DFT (PBEsol) predicts that a substitutional Re impurity at the Pd site in C11b PdTi2 (site fraction 1/9) has a DOS within ~0.4 eV of E_F of 0.783 states/eV per atom. DFT (PBEsol) predicts that a neutral Al-on-Zr antisite in Zr2Al2Si2C5 (R-3m) (33-atom cell) has a DOS within ~0.4 eV of E_F of 0.117 states/eV per atom. DFT (r2SCAN) predicts that monoclinic Cu4LaSi2 (P2/m) has a DOS within ~0.4 eV of E_F of 0.326 states/eV per atom. AM05 gives a substitutional Pb impurity at the Al site in cubic Al2FeRu (Fm-3m) (site fraction 1/16) a DOS within ~0.4 eV of E_F of 1.002 states/eV per atom, a spin polarisation near the Fermi level of -62.64 % and a largest local magnetic moment (spin contribution) of 1.184 μ_B. DFT (r2SCAN) gives Sn substituting for Al (next to 7 Ag and 5 Al) in Ag5Al7 (P2/m) (1 in 14) a DOS within ~0.4 eV of E_F of 0.307 states/eV per atom. DFT (r2SCAN) predicts that a substitutional Ir impurity at the Zr site in AlB2-type zirconium diboride (P6/mmm) (site fraction 1/8) has a DOS within ~0.4 eV of E_F of 0.216 states/eV per atom. WC predicts that CGaTi2 MAX phase has a DOS within ~0.4 eV of E_F of 0.393 states/eV per atom. DFT (PBEsol) gives the neutral Al vacancy (12-fold site) in triclinic AgAl3Ga4 (P-1) (32-site supercell) a DOS within ~0.4 eV of E_F of 0.394 states/eV per atom. DFT (PBEsol) gives a neutral Mn vacancy in CrMnRuSb (F-43m) (32-atom cell) (remark: doubtful) a DOS within ~0.4 eV of E_F of 0.437 states/eV per atom, a spin polarisation near the Fermi level of 71.08 %, a total spin magnetic moment of the cell of 9.087 μ_B and a largest local magnetic moment (spin contribution) of 3.224 μ_B. DFT (r2SCAN) gives a substitutional Mg impurity at the Cu site in orthorhombic copper germanium sulfide (Imm2) (site fraction 1/10) a DOS within ~0.4 eV of E_F of 0.123 states/eV per atom. DFT (r2SCAN) predicts that Sc substituting for Ti in TiMoGe4 (C2/m) (1 in 6) has a DOS within ~0.4 eV of E_F of 0.374 states/eV per atom. SG4 gives Ag substituting for Ca in Ca2Ir3O8 (R-3m) (1 in 4) a DOS within ~0.4 eV of E_F of 0.610 states/eV per atom. DFT (r2SCAN) gives the neutral Ge vacancy (9-fold site) in monoclinic Ge2PdSr2 (C2/m) (30-site supercell) a DOS within ~0.4 eV of E_F of 0.496 states/eV per atom. DFT (r2SCAN) gives a substitutional Fe impurity at the Ni site in hexagonal NiPY (P63/mmc) (site fraction 1/12) a DOS within ~0.4 eV of E_F of 0.476 states/eV per atom, a spin polarisation near the Fermi level of -8.91 %, a total spin magnetic moment of the cell of 1.825 μ_B and a largest local magnetic moment (spin contribution) of 2.380 μ_B. AM05 gives monoclinic Au5V (P2/m) a DOS within ~0.4 eV of E_F of 0.812 states/eV per atom, a spin polarisation near the Fermi level of 47.81 % and a largest local magnetic moment (spin contribution) of 2.219 μ_B. DFT (r2SCAN) gives A15 AlV3 a DOS within ~0.4 eV of E_F of 1.426 states/eV per atom. SG4 predicts that AlB2-type ScB2 (P6/mmm) has a DOS within ~0.4 eV of E_F of 0.294 states/eV per atom. HSEsol gives a substitutional Au impurity at the Mo site in A15 IrMo3 (site fraction 1/24) a DOS within ~0.4 eV of E_F of 0.704 states/eV per atom. mBEEF predicts that a substitutional Zn impurity at the Mg site in tetragonal B2GeMg2Rh5 (P4/mbm) (25% Zn-doped) has a DOS within ~0.4 eV of E_F of 0.199 states/eV per atom. DFT (r2SCAN) gives a neutral In-on-Sn antisite in Sr2PdIn2Sn4 (I4/mmm) (36-atom cell) a DOS within ~0.4 eV of E_F of 0.457 states/eV per atom. hybrid DFT (HSE06) gives a substitutional Ti impurity at the Nb site in a sheet of AsNbSe5 (site fraction 1/4) a DOS within ~0.4 eV of E_F of 0.271 states/eV per atom. DFT (LDA) gives a neutral Se vacancy (site 1 of 4) in TiMo3S4Se4 (P3m1) (36-atom cell) a DOS within ~0.4 eV of E_F of 0.256 states/eV per atom. hybrid DFT (HSE06) gives tetragonal Ag2CuS4Ti (I-42m) (remark: doubtful: the average over energy may be far from the value at the Fermi level itself, and can even change the other way) a DOS within ~0.4 eV of E_F of 0.438 states/eV per atom. r²SCAN+D3(BJ) gives MgY2Pd3 (P4/mmm) a DOS within ~0.4 eV of E_F of 0.443 states/eV per atom. r²SCAN+SOC predicts that rhombohedral CuLaPdZn (R3m) has a DOS within ~0.4 eV of E_F of 0.571 states/eV per atom. r²SCAN+SOC predicts that Zr4TiC5 (R-3m) has a DOS within ~0.4 eV of E_F of 0.143 states/eV per atom. hybrid DFT (HSE06) gives the neutral C interstitial in tetragonal CoIrLaP2 (I-4m2) (25-site supercell) a DOS within ~0.4 eV of E_F of 0.274 states/eV per atom. rMS-RPBEl gives a substitutional Sb impurity at the Cr site (8-fold site) in tetragonal Cr3Mo4 (I4/mmm) (site fraction 1/15) a DOS within ~0.4 eV of E_F of 0.729 states/eV per atom. hybrid DFT (HSE06) predicts that the neutral Pt vacancy (site 2 of 5) in tetragonal AgMg3Pt12 (P4/mmm) (32-site supercell) has a DOS within ~0.4 eV of E_F of 0.596 states/eV per atom. HSEsol predicts that the neutral O interstitial in tetragonal Au2ScY2 (P4/mbm) (30-site supercell) has a DOS within ~0.4 eV of E_F of 0.844 states/eV per atom. hybrid DFT (HSE06) gives neutral antisite Nb on the As sublattice (site 6 of 6) in monoclinic As6Mo3Nb (Cm) (30-site supercell) a DOS within ~0.4 eV of E_F of 0.351 states/eV per atom. MS0 predicts that the neutral Si vacancy (next to 3 Co and 1 Ni) in rhombohedral CoHfNiSi3 (R3m) (24-site supercell) has a DOS within ~0.4 eV of E_F of 0.463 states/eV per atom.